Computed values

monocation [Mn(CH₂N₅)(H₂O)₅]⁺ in water solution, octahedral, sextet, ligand bound by 1 ring N; ligand, in any protonation state: 5-aminotetrazolate; B3LYP-D4/C-PCM with no outer waters; highest ν_harm: 3833 1/cm
pristine ruthenium (0001) substrate, surface Ru atom (bonded to H and 9 Ru, and to Si of the adsorbate; 0.1 Å above the adsorbate-free surface's top heavy atom; one of 2 alike) beside reacted SiH2I2 (split into Si (on Ru), 2 × H (on Ru) and 2 × I (on Ru)), coverage 0.99 per nm²; r2SCAN ΔSCF on r2SCAN+rVV10 geometries (remark: its lab check passed, but had no case like this; other products may be lower); binding energy Eb of the ruthenium 3d5/2 level with respect to the Fermi energy after calibration to one experimental line: 279.69 eV; ΔBE(Ru 3d5/2) vs. the substrate peak: -0.30 eV; initial-state part of BE(Ru 3d5/2) − BE(substrate Ru 3d5/2): -0.32 eV; Ru 3d5/2 final-state shift vs. the substrate line: 0.02 eV
β-Si3N4(0001) with 6.0 OH and 6.0 NH per nm², etch step (*N)SiF3 + HF(g) + H2O(g) → *NH + H2O(g) + SiF4(g) (HF breaking the last Si-N back bond, with H2O as the proton's relay; once the site has reacted with 2 HF), 1.50 nm² cell; transition-state theory on r2SCAN+rVV10 (remark: this method missed its lab check on barriers; the surface is metastable, as it has a lower form); decadic logarithm of the barrier-crossing rate constant in s⁻¹ from the adsorbed state at 25 °C: -6.9; decadic logarithm of the barrier-crossing rate constant in s⁻¹ from the adsorbed state at 250 °C: 1.0; decadic logarithm of the barrier-crossing rate constant in s⁻¹ from the adsorbed state at 600 °C: 5.2
bare TiN(100) surface, C atom (bonded to 3 H and N; one of 6 alike) of intact adsorbed ZrCp(NMe2)3, coverage 0.86 per nm²; r2SCAN+rVV10; shortest C–H bond length: 1.09 Å; maximum bond distance r_max(C–H): 1.11 Å; C-N bond distance: 1.46 Å; perpendicular height above the outermost heavy atom of the adsorbate-free substrate: 2.7 Å
amorphous oxide of In and Ga in the atomic ratio 3:1, O atom (bonded to 4 In; 3.77 Å from the defect) at interstitial H (charge +1; as a hydroxyl; nearest metals In at 2.4 Å, Ga at 2.7 Å, In at 2.7 Å, In at 2.8 Å and In at 2.9 Å); r2SCAN meta-GGA (remark: not checked against measurements; a learned potential made the glass; without the cell's charged background, about 0.2 eV higher per unit of positive charge; with the core hole its sign may differ); O 1s binding energy shift in the initial-state approximation, relative to the O mean in the pristine film: -0.12 eV; initial-state oxygen 1s core-electron binding energy minus that of the same atom without the defect: 0.19 eV
amorphous In-Ga-Zn oxide (In:Ga:Zn = 1:1:4), O atom (neighbours Ga at 1.85 Å (which has 4 O), Zn at 1.99 Å (4 O), Zn at 2.06 Å (4 O), Zn at 2.40 Å (4 O); 2.82 Å from the defect) at an O vacancy (charge 0; the missing O was bonded to 2 Ga and 1 Zn; nearest metals Ga at 1.4 Å, Ga at 1.6 Å, Zn at 1.7 Å, Ga at 3.1 Å and Ga at 3.5 Å); r2SCAN with a full core hole (remark: such values missed their lab check; a learned potential made the glass); O K-edge NEXAFS onset shift referenced to the same atom without the defect: -0.17 eV; O K-edge XANES centroid shift (same atom, with defect minus without): -0.12 eV
amorphous In-Ga-Zn oxide (In:Ga:Zn = 5:1:6), Ga atom (bonded to 4 O at 1.84 to 1.88 Å), defect-free, quenched sample 4; r2SCAN with semicore states (remark: such values missed their lab check; a learned potential made the glass); C_Q(⁷¹Ga): -13.9 MHz
amorphous InGaZnO₄ with a low mass density of 5.24 g cm⁻³, In atom (bonded to 5 O at 2.10 to 2.14 Å), defect-free, quenched sample 7; r2SCAN with semicore states (remark: such values missed their lab check, which had only other elements; a learned potential made the glass); ¹¹⁵In nuclear quadrupole coupling constant (C_Q): 196 MHz
Ga–Mo pair (neutral atoms, isolated), lowest electronic state found, head-on collision, by centre-of-mass energy; scalar-relativistic Hartree-Fock (remark: not checked against measurements); classical turning point at 1000 eV: 0.613 Å; classical turning point at 3000 eV: 0.4374 Å
fcc Cu(111)/F/fcc Cu(111) junction with 3 F atoms per nm², listed from the bottom up, close-packed rows parallel, the two leads aligned; LAK + Landauer transport (remark: the same calculation in r2SCAN missed its lab check on sharp joins of pure metals; an idealized interface); AR: 0.255 fΩ m²; R̄: 22.2 %; Landauer conductance divided by cross-sectional area: 0.8696 ×10¹⁵ S/m²
the aqueous equilibrium [In(NO3)(H2O)5]²⁺ + NO3⁻ ⇌ [In(NO3)2(H2O)4]⁺ + H2O, ligand, in any protonation state: nitrate; r2SCAN-D4/SMD//B3LYP-D4 with no outer waters (remark: the same calculation in ωB97M-V/SMD missed its lab check; the method's mean absolute error on like measurements is 8.8 log units); log10 of the complex formation constant at 25 °C: 2.0
gas-phase reaction As(NMe2)3 + HF → AsF(NMe2)2 + HNMe2; ωB97M(2)//PBE0-D3(BJ) (remark: not checked against measurements); ΔrH(298 K): -49.2 kJ mol⁻¹
a-InGaZnO (In:Ga:Zn = 2:1:3), O atom (bonded to 4 Zn; 3.08 Å from the defect) at an O vacancy (charge +2; the missing O was bonded to 2 In, 1 Ga and 1 Zn; nearest metals In at 2.4 Å, In at 2.5 Å, Zn at 2.6 Å, Ga at 2.8 Å and Zn at 2.9 Å); HSE06 on r2SCAN geometries (remark: such values missed their lab check; a learned potential made the glass); C_Q(¹⁷O): 2.44 MHz
bare monoclinic-phase HfO₂ (001) substrate, C atom (bonded to H and 2 C) of intact adsorbed acetylacetone (enol), coverage 0.95 per nm²; r2SCAN+rVV10 (remark: the surface is metastable, as it has a lower form; at best metastable, as a reacted form is lower; a bond of the surface opens); C-H bond distance: 1.08 Å; length of the shortest carbon–carbon bond: 1.34 Å; longest C–C bond length: 1.49 Å; perpendicular height above the outermost heavy atom of the adsorbate-free substrate: 2.1 Å
bare W(110), reaction Hf(OiPr)4 → C12H27HfO4* + H* (by C-H scission; Hf(OiPr)4 = tetraisopropoxohafnium) at a full inhibitor layer of butanethiol (bound by BuSH → C4H9* + S* + ½ H2; 2.7 per nm²), less one molecule per cell,, 1.48 nm² cell, gas at 10 Pa; transition-state theory on rev-vdW-DF2//r2SCAN+rVV10 (remark: not checked against measurements; a higher saddle may lie on the way; an unconfirmed saddle; the inhibitors move aside, over an unknown barrier; with estimated vibrations); Arrhenius parameter Ea for the rate constant from the adsorbed state at 250 °C: 1.10 eV; log10 of the forward rate constant from the adsorbed state (s⁻¹) at 250 °C: 1.8; decadic logarithm of the reaction probability per incident molecule at 250 °C: -3.8
gaseous InCl2(NEt2)⁺, doublet, cation of: dichloro(diethylamido)indium; ωB97X-D3(BJ) (remark: the ion is at best metastable); zero-point vibrational energy: 3.805 eV
reaction VH₂(g) + e⁻ → VH⁺(g) + H⁻(g) + e⁻; ωB97M-V//ωB97X-D3(BJ) (remark: not checked against measurements); thermodynamic threshold (T = 0 K): 8.72 eV
gaseous Al(SiH3)Cl2⁺, doublet, cation of: dichloro(silyl)aluminium; ωB97X-D3(BJ); zero-point vibrational energy: 0.728 eV; harmonic wavenumber of the lowest-frequency vibration: 34 1/cm; maximum harmonic wavenumber ν̃_max: 2331 1/cm
HF on the fully Si–Cl terminated Si(111) surface, coverage 0.87 per nm², intact; r2SCAN+rVV10; Bader charge on the adsorbate (net, positive for electron loss): -0.02 e; change in vacuum level on adsorption: 0.54 eV
zinc(II) oxide, P-on-Zn substitution, charge +3, no free-carrier scattering, 1e20 defects/cm³, averaged over directions; PBEsol (partly with r2SCAN force constants) + T-matrix and Boltzmann transport (remark: the same calculation in r2SCAN missed its lab check on dopants that give free carriers; the defect's scattering is probably a little low); lattice thermal conductivity κL at 300 K including only the force-constant perturbation of the defect: 22.3 W m⁻¹ K⁻¹
gas-phase reaction Nb(CH3O)5 → Nb(CH3O)4 + CH3O; ωB97M-V//PBE0-D3(BJ) (remark: not checked against measurements); heat of reaction, ΔH, at 298 K: 366.8 kJ mol⁻¹
SiH₃(NiPr₂) adsorbed on NH₂/NH₃-terminated AlN(0001), 3 NH₂ and 1 NH₃ per 4 top Al atoms, coverage 1.00 per nm², intact; RPBE-D3//r2SCAN+rVV10 (remark: not checked against measurements; the slab has an unscreened polarization field); adsorption energy, defined as E(adsorbate/surface) − E(surface) − E(free adsorbate): -0.54 eV
gas-phase ion-pair formation e⁻ + Ti(OMe)2 → Ti(OMe)⁺ + OCH3⁻ + e⁻; r2SCAN-D4//ωB97X-D3(BJ) (remark: not checked against measurements); thermodynamic threshold (T = 0 K): 9.49 eV
hydroxylated α-Al₂O₃(0001) (5.1 terminal OH/nm², 5.1 bridging OH/nm²), surface Al atom (bonded to 6 O; 3.3 Å below the surface's top heavy atom; one of 14 alike); r2SCAN+rVV10; shortest Al–O bond length: 1.78 Å; maximum bond distance r_max(Al–O): 1.98 Å
4H-carborundum, N-on-C substitution complexed with a Mg-on-Si substitution, 4H polytype, charge -1, Cs symmetry; r2SCAN meta-GGA; average N–Si bond length over 3 bonds to the defect N: 1.820 Å; net μ_spin: 0 μB
CoCp(CO)2 adsorbed on bare Cu2O(111), coverage 0.81 per nm², intact; r2SCAN+rVV10 (remark: the surface is metastable, as it has a lower form; a bond of the surface opens); largest adsorption-induced change in C-C bond length: 0.024 Å
the Ti adatom on Al/Ti-terminated D022 Al3Ti(112), ideal cut; RPBE (remark: the same calculation in r2SCAN missed its lab check on pure metals' adatoms; its lowest form is Ti on Al's site plus Al adatom; a lower path may exist; uses lower magnetic states in which it wasn't relaxed; this ideal face wouldn't be stable in equilibrium); migration barrier along [11-1]: 1.08 eV; ΔEf + ΔEm for diffusive transport along [11-1], stoichiometric crystal at 300 °C: 2.92 eV; barrier height for diffusion in the [11-1] direction (lowest metastable state on the path taken as zero): 0.52 eV
In_i in a-SiBCN:H (8% H), charge +1, mean over cells' lowest sites; r2SCAN meta-GGA (remark: the glass is a bond-switching model; the guest binds to a flaw of the glass in some cells); QTAIM charge of In: 0.74 e; spin moment of the whole cell (N↑ − N↓): 0 μB
O vacancy with added N near the amorphous Al₂O₃/amorphous InGa₃Zn₂O₈ interface, 1.1 Å into the amorphous InGa3Zn2O8 from interface 1; HSE06 hybrid DFT (remark: one site in one model; a lower structure may be missing; includes a wider rearrangement of the stack; an unsure charge correction; its depth differs with its charge; not checked against measurements); N binding energy with EF at the valence band edge of a-InGa₃Zn₂O₈ (free-atom reference, positive = bound): 6.13 eV; binding energy with respect to atomic N (positive = exothermic binding) at EF = EV + Eg/2 of amorphous InGa₃Zn₂O₈: 3.27 eV
Cl–Kr pair (neutral atoms, isolated), lowest electronic state found, positive if the Kr end is positive; scalar-relativistic r2SCAN; permanent dipole moment (PDM) at R = 1.1 Å: 0.12 D; permanent dipole moment (PDM) at R = 1.2 Å: 0.31 D; permanent dipole moment (PDM) at R = 1.3 Å: 0.49 D; permanent dipole moment (PDM) at R = 1.4 Å: 0.67 D; permanent dipole moment (PDM) at R = 1.5 Å: -1.18 D; permanent dipole moment (PDM) at R = 1.6 Å: -0.24 D
SiPh(OMe)3 adsorbed on amorphous SiO2 with 4.1 OH per nm², coverage 0.69 per nm², intact; rev-vdW-DF2//r2SCAN+rVV10 (remark: the same calculation in r2SCAN+rVV10 missed its lab check; one small patch, and a learned potential made the glass; the surface is metastable, as it has a lower form); adsorption energy, defined as E(adsorbate/surface) − E(surface) − E(free adsorbate): -1.38 eV
gaseous InCl(NMe2)⁺, singlet, in loosely held pieces, cation of: chloro(dimethylamido)indium; ωB97X-D3(BJ); In Hirshfeld charge: 0.54 e; Cl Hirshfeld charge: -0.35 e